First-principles data

When W2MnB2 (space group P4/mbm) is calculated with DFT-PBEsol, the calculated density is 14.19 g/cc and the total DOS at the Fermi energy is 0.44 per eV per atom.

We ran r²SCAN+rVV10 on Fe2RuCl6 (space group P-1) and found that its calculated density is 3.84 g/cc, its formation energy with respect to competing phases is 41 meV/atom and its cohesion energy is 3.70 eV atom⁻¹.

We ran DFT-r2SCAN on SrSO4 (space group Cmcm) and found that its calculated density is 3.50 g/cc, its formation energy with respect to competing phases is 9 meV/atom and its cohesion energy is 5.10 eV atom⁻¹. In experiments on SrSO4 (celestite, Pnma), the density is 4 g/cm³ (specific gravity).

When Na2Mn2Si2O7 (space group C2) is calculated with DFT-PBEsol, the calculated density is 3.15 g/cc.